{"formula": "gas-phase dissociation MoCpCl(CO)2 → MoCl(CO)2 + Cp", "xc": "B2GP-PLYP-D3(BJ)//ωB97X-D3(BJ)", "remark": "not checked against measurements; a ground state's spin is unsure", "bond strength (BDE, 0 K) [eV]": 4.44}
{"formula": "the gas-phase dissociation MoF3Cl2 → MoF2Cl2 + F", "xc": "ωB97M-V//ωB97X-D3(BJ)", "remark": "not checked against measurements", "bond strength (BDE, 0 K) [eV]": 3.59}
{"formula": "gas-phase dissociation Mo(NtBu)2Me2 → Mo(NtBu)2Me + CH3", "xc": "ωB97M-V//ωB97X-D3(BJ)", "remark": "not checked against measurements", "bond strength (BDE, 0 K) [eV]": 2.94}
{"formula": "gas-phase dissociation YCl2(OMe) → YCl2 + OCH3", "xc": "B2GP-PLYP-D3(BJ)//ωB97X-D3(BJ)", "remark": "not checked against measurements", "bond strength (BDE, 0 K) [eV]": 5.05}
{"formula": "removal of one fluorine atom from an isolated MoOF molecule to leave MoO", "xc": "ωB97M-V//ωB97X-D3(BJ)", "remark": "not checked against measurements", "bond strength (BDE, 0 K) [eV]": 6.01}
{"formula": "the gas-phase dissociation RuO2F → RuOF + O", "xc": "r2SCAN-D4//ωB97X-D3(BJ)", "remark": "not checked against measurements; a ground state's spin is unsure", "bond strength (BDE, 0 K) [eV]": 5.36}
{"formula": "removal of one oxygen atom from an isolated OCH3 molecule to leave CH3", "case": "parent molecule: methoxy radical", "xc": "B2GP-PLYP-D3(BJ)//ωB97X-D3(BJ)", "remark": "not checked against measurements", "bond strength (BDE, 0 K) [eV]": 3.74}
{"formula": "gas-phase dissociation CHCl=CHCl → CHCl + CHCl", "case": "parent molecule: (Z)-1,2-dichloroethylene", "xc": "CCSD(T)//ωB97X-D3(BJ)", "remark": "not checked against measurements; a ground state's spin is unsure; spin-contaminated", "bond strength (BDE, 0 K) [eV]": 6.58}
{"formula": "gas-phase dissociation MoCp(CO)(NO) → Mo(CO)(NO) + Cp", "xc": "ωB97M-V//ωB97X-D3(BJ)", "remark": "not checked against measurements; the double hybrid and the other functionals disagree; a ground state's spin is unsure", "bond strength (BDE, 0 K) [eV]": 4.57}
{"formula": "gas-phase dissociation NEt2 → NEt + C2H5", "case": "parent molecule: diethylaminyl radical", "xc": "ωB97M-V//ωB97X-D3(BJ)", "remark": "not checked against measurements", "bond strength (BDE, 0 K) [eV]": 3.14}
{"formula": "gas-phase dissociation GeMe3(OSiH3) → GeMe3 + SiH3O", "xc": "r2SCAN-D4//ωB97X-D3(BJ)", "remark": "not checked against measurements", "bond strength (BDE, 0 K) [eV]": 4.58}
{"formula": "dissociation of gaseous NiCl2(OH2) into NiCl2 and H2O", "xc": "B2GP-PLYP-D3(BJ)//ωB97X-D3(BJ)", "remark": "not checked against measurements", "bond strength (BDE, 0 K) [eV]": 0.80}
{"formula": "removal of one hydrogen atom from an isolated RuH4 molecule to leave RuH3", "xc": "PBE0-D3(BJ)//ωB97X-D3(BJ)", "remark": "not checked against measurements", "bond strength (BDE, 0 K) [eV]": 2.78}
{"formula": "the gas-phase dissociation MoO2(NEtMe) → MoO(NEtMe) + O", "xc": "r2SCAN-D4//ωB97X-D3(BJ)", "remark": "not checked against measurements", "bond strength (BDE, 0 K) [eV]": 6.80}
{"formula": "gas-phase dissociation Si(NsBu2) → Si + NsBu2", "xc": "B2GP-PLYP-D3(BJ)//ωB97X-D3(BJ)", "remark": "not checked against measurements", "bond strength (BDE, 0 K) [eV]": 3.81}
{"formula": "gas-phase dissociation SeMe(NCO) → Se(NCO) + CH3", "xc": "ωB97M-V//ωB97X-D3(BJ)", "remark": "not checked against measurements", "bond strength (BDE, 0 K) [eV]": 2.57}